compound & space group & case & functional & remark & surface energy per unit area [J/m2] \\
\hline
AlCoRuTi (110) & F-43m & 4.2 Å thick film & DFT (PBEsol) & - & 2.6 \\
Au₄Cu₅Pt (101) & P4/mmm & 11.0 Å thick film & SCAN+rVV10 & doubtful: it includes the strain energy of another functional's geometry & 1.8 \\
orthorhombic AgCl₂Cs (001) & - & 5.5 Å thick film & DFT (PBEsol) & - & 0.1 \\
Fe₂IrRh₆ (001) & C2/m & 6.4 Å thick film & MACE-MPA-0 (machine-learned potential) & - & 2.0 \\
CuFe₂Rh₃ (10-10) & P-3m1 & 3.6 Å thick film & HSE06 hybrid DFT & doubtful: it includes the strain energy of another functional's geometry & 2.2 \\
Mn₄RhTa₅ (101) & P4/mmm & 11.8 Å thick film & r2SCAN meta-GGA & doubtful: the cells may be in different spin or electronic states, so their differences needn't come from the stated change & 2.6 \\
CFe₂Si₂Zr₂ (100) & C2/m & 11.9 Å thick film & DFT (PBEsol) & - & 3.0 \\
HfO₅Y₂ (001) & Cmcm & 10.8 Å thick film & PET-OMAD-S (machine-learned potential) & - & 1.4 \\